Crystal	Space group	System	Functional	Remark	Result
clean (100) surface of TiN	-	(2,4-dimethylpentadienyl)(ethylcyclopentadienyl)ruthenium adsorbed on a full inhibitor layer of trimethoxy(propyl)silane (bound by Si(nPr)(OMe)3 → SiC5H13O2* + CH3O*; 1.7 per nm²), 1.78 nm² cell, gas at 10 Pa	transition-state theory on optB88-vdW//r2SCAN+rVV10	not checked against measurements; its electronic state is in doubt; with estimated vibrations	log10 of the equilibrium fractional coverage by the intact molecule, ignoring reactions (250 °C) -8.0
amorphous In-Ga-Zn oxide (In:Ga:Zn = 3:1:1)	-	O atom (bonded to 4 In; 2.71 Å from the defect) at interstitial H (charge -1; as H on metal; nearest metals In at 1.9 Å, In at 2.0 Å, In at 2.7 Å, Zn at 2.9 Å and In at 3.2 Å)	HSE06 on r2SCAN geometries	such values missed their lab check; a learned potential made the glass; usually not the lowest form at this charge; includes a lasting rearrangement of the glass	quadrupole coupling C_Q of ¹⁷O -2.48 MHz
gaseous RhCl(PF3)2	-	-	PBE0-D3(BJ)	-	Rh-Cl distance (centre to ligand) 2.242 Å; shortest Rh-P distance (centre to ligand) 2.078 Å; longest Rh-P distance (centre to ligand) 2.141 Å; intrinsic atomic orbital charge on the central Rh 0.01 e; Bader charge on the central Rh 0.11 e
isolated neutral Na–Ir diatomic system	-	lowest electronic state found, relative to the separate atoms	scalar-relativistic CCSD(T)	not checked against measurements	interaction energy (0.45 Å apart) 1717.9 eV; interaction energy (0.5 Å apart) 1247.8 eV; interaction energy (0.6 Å apart) 683.7 eV; interaction energy (0.7 Å apart) 400.1 eV; interaction energy (0.8 Å apart) 246.2 eV
wurtzite AlN	P63mc	K on Al's site	r2SCAN with HSE06 band edges + a polaron self-interaction correction	the host's gap may be too narrow	transition level above valence band (-1/-2) 2.56 eV; transition level below conduction band (-1/-2) 3.04 eV
*CH3CH(CH3)CH(CH3)CH3 → *CH3CH(CH3)C(CH3)CH3 + *H over Ru(10-11)	-	-	harmonic transition-state theory on RPBE//rev-vdW-DF2	the reactant is unbound in this method, so this means little	log10 of the forward rate constant in s⁻¹ (200 °C) 1.7; log10 of the forward rate constant in s⁻¹ (300 °C) 3.5; log10 of the forward rate constant in s⁻¹ (400 °C) 4.8
RhO–acac bond cleavage in RhO(acac)*, leaving RhO* and acac*, on Rh(111)	-	acac: acetylacetonate	RPBE//rev-vdW-DF2	DFT didn't follow the whole path	activation barrier from the adsorbed reactant 1.47 eV
CH3CHCHC adsorbed on Ru/Si-terminated CsCl-type RuSi(110)	-	-	rev-vdW-DF2	-	shortest bond from adsorbate C to surface Si 1.83 Å; shortest bond from adsorbate C to surface Ru 2.06 Å; longest C-C bond length within the adsorbate 1.50 Å; longest C-H bond length within the adsorbate 1.10 Å
isolated neutral Ge–Ru diatomic system	-	lowest electronic state found, head-on collision, by centre-of-mass energy	scalar-relativistic ωB97M-V	not checked against measurements	distance of closest approach (at 1000 eV) 0.620 Å; distance of closest approach (at 3000 eV) 0.4482 Å
amorphous InGaZnO4 with 6.9 OH per nm²	-	reaction O-H* + HfCl4 → O-HfCl3* + HCl at a full inhibitor layer of (dimethylamino)trimethylsilane (bound by SiMe3(NMe2) + H* → SiC3H9* + C2H7N; 3.4 per nm²), 1.16 nm² cell, gas at 10 Pa	transition-state theory on optB88-vdW//r2SCAN+rVV10	not checked against measurements; a product has no bond to the surface, and might desorb; a surface atom is drawn up, over an unknown barrier; from a constrained structure, not a true saddle; one patch of a glass that a learned potential made; the slab has a lower form; the true top may be higher; with estimated vibrations	log10 of the net rate per site in s⁻¹, ignoring competing reactions (150 °C) -16.3; log10 of the net rate per site in s⁻¹, ignoring competing reactions (250 °C) -13.6; log10 of the net rate per site in s⁻¹, ignoring competing reactions (350 °C) -11.7
zincblende Si0.5Ge0.5	-	N_Si center, an ordered alloy, charge 0, spin 1/2, about Td symmetry, nucleus: Ge with 4 Si at 2.40 to 2.43 Å, 4.1 Å from the atom with the most spin, mean of 12 alike	HSE06	-	net spin on the atom (in its Voronoi cell) 0.012 electrons; net s spin on the atom (in its PAW sphere) 0.003 electrons; net p spin on the atom (in its PAW sphere) 0.004 electrons
beta-Ga2O3	-	vacancy on the O sublattice, fourfold O site, charge +2, no free-carrier scattering, 1e20 defects/cm³, averaged over directions	r2SCAN + T-matrix and Boltzmann transport	this method missed its lab check on dopants that give free carriers; the defect's scattering is probably a little low; probably a little high, from the phonon mesh; a lower structure may have been missed; this charge state may not be the stable one	reduction of the lattice thermal conductivity at 300 K 19 %; added thermal resistivity at 300 K 12 m K/kW
F substituting for O in a stack of amorphous SiO2 sandwiched between TiN(001) electrodes, with 1.7 nm⁻² of excess O	-	9.0 Å from the electrode's outer plane at interface 1, in the amorphous SiO2, at a site bonded to 2 Si, 8.6×10¹³ per cm²	r2SCAN	one site in one model; the defect moves or rebonds away from this site; not checked against measurements	formation energy at the electrode's Fermi level (against F2 molecules and O2 molecules) 1.87 eV
HfZrO4	Pc	Ag migration by the interstitial mechanism, an ordered alloy, path: the lowest for long-range travel along one line, charge +2	PBEsol	not checked against measurements	migration barrier 1.59 eV
gaseous BiH2(OiPr)	-	-	PBE0-D3(BJ)	-	dipole moment 1.41 D; HOMO energy -7.36 eV; calculated HOMO-LUMO gap 6.20 eV; zero-point energy 289.0 kJ/mol; standard entropy at 298 K 380 J/(mol K); harmonic wavenumber of the strongest infrared band 1783 cm-1
clean Si(100)-p(2×2) surface with asymmetric dimers	-	C atom (in CH3; bonded to 3 H, and to Si of the surface) of reacted AlMeCl2 (split into AlCl2 (on Si) and CH3 (on Si)), coverage 0.85 per nm²	PBEsol ΔSCF on r2SCAN+rVV10 geometries	not checked against measurements; other products may be lower	core-level C 1s binding-energy shift (relative to C bonded to 3 H and Al in gaseous AlMeCl2) -1.62 eV
wurtzite ZnO	-	Ga_Zn–Mg_Zn pair, charge +1, atom: O with 1 Ga at 1.88 Å, 1 Mg at 2.00 Å and 2 Zn at 2.03 Å, 1.9 Å from the defect	PBEsol ΔSCF on r2SCAN geometries	such values missed their lab check	core-level O 1s binding-energy shift (relative to the perfect crystal) 0.94 eV
aqueous reaction Si(NH2)3(NHSi(OH)3) + H3PO4 → Si(NH2)3(OP(O)(OH)2) + Si(OH)3(NH2)	-	undissociated molecules at 1 mol/L in pure water, no explicit solvent	PBE0-D3(BJ)/SMD//B3LYP-D4	checked against only a few measurements	Gibbs energy of reaction at 25 °C -71.5 kJ/mol
amorphous indium gallium oxide (In:Ga = 1:2 in atomic ratio) with interstitial hydrogen	-	Fermi level at the conduction band minimum, against ½H2	HSE06 (relaxed in HSE06)	a learned potential made the glass; not checked against measurements	standard deviation over samples of the formation energy at the most stable site (charge +1) 0.14 eV; standard deviation over samples of the formation energy at the most stable site (charge -1, counting only the hydride at -1) 0.11 eV
(La, Na) co-doped Ruddlesden-Popper Sr3Ti2O7 (1 La and 1 Na on Sr sites per 2 formula units)	-	lowest arrangement found, stress-free, space group P1, the ideal Ruddlesden-Popper cell's axes a ≤ b	PBEsol	not checked against measurements; the cell is polar, so this may be a frozen ferroelectric's response; includes local shifts around the defects	ionic polarization from formal charges 7.2 μC/cm²
O vacancy in the vicinity of the a-In2O3/a-HfO2 interface	-	5.4 Å into the amorphous HfO2 from interface 1, total charge +2, reaction: H in the O vacancy + H on a nearby anion → the vacancy + H2	r2SCAN	one path at one site in one model; may include a change elsewhere in the stack; only H's modes are counted, with one too many at the saddle; not checked against measurements	zero-point correction to the forward barrier (with hydrogen) -0.047 eV; zero-point correction to the forward barrier (with deuterium) -0.033 eV; zero-point correction to the reverse barrier (with hydrogen) 0.050 eV; zero-point correction to the reverse barrier (with deuterium) 0.036 eV; zero-point correction to the reaction energy (with hydrogen) -0.097 eV; zero-point correction to the reaction energy (with deuterium) -0.069 eV
cyclo[CH(O)CH2CHCHCHCH]* → cyclo[CCH2CH(O)CHCHCH]* + H* on Mo(110)	-	-	harmonic transition-state theory on optB88-vdW//rev-vdW-DF2	the same calculation in rev-vdW-DF2 missed its lab check on barriers	log10 of the forward rate constant in s⁻¹ (200 °C) 7.5; log10 of the forward rate constant in s⁻¹ (300 °C) 8.5; log10 of the forward rate constant in s⁻¹ (400 °C) 9.2; log10 of the backward rate constant in s⁻¹ (300 °C, per site at unit coverages) 4.6
gaseous In(NMe2)2⁺	-	singlet, cation of: bis(dimethylamido)indium	ωB97M-V//ωB97X-D3(BJ)	a ground state's spin is unsure	electronic energy of the triplet relative to the singlet 0.20 eV
gaseous AsN	-	name: arsenic mononitride	B2GP-PLYP-D3(BJ)//ωB97X-D3(BJ)	not checked against measurements	vertical electron affinity -0.03 eV